Calculated properties

PBEsol ΔSCF on r2SCAN+rVV10 geometries predicts that a surface Hf atom (bonded to 4 O and 2 F, and to Cl of the adsorbate; 3.2 Å below the adsorbate-free surface's top heavy atom) beside intact adsorbed HfCl4 on amorphous HfO2 with a surface fluorine density of 6.7 nm⁻² (coverage 0.84 per nm²) (remark: its lab check passed, but had no case like this; one small patch, and a learned potential made the glass; the surface is metastable, as it has a lower form; a bond of the surface opens; less sure for a transition metal in a compound) has a Hf 4f7/2 BE shift from the substrate signal of 0.73 eV.